[PBE] ZnRhY2 (P4/mmm): volume per atom = 21.5 Å³/atom
[PBE] Al2CoRu (Fm-3m): volume per atom = 12.7 Å³/atom